{"formula": "LiPb4MnTa5S11", "sg": "P3m1", "xc": "r²SCAN+rVV10", "volume per atom [A^3/atom]": 20.3}
{"formula": "monoclinic Pb2TiO6", "sg": "C2/c, No. 15", "xc": "r²SCAN+rVV10", "volume per atom [A^3/atom]": 12.8}
{"formula": "tetragonal CrIr2", "sg": "P4/mmm, No. 123", "case": "nonmagnetic calculation", "xc": "r2SCAN meta-GGA", "enthalpy of formation [eV/atom]": -0.08}
{"formula": "ZrSi2S6", "sg": "P2/m", "xc": "r²SCAN+rVV10", "volume per atom [A^3/atom]": 26.2}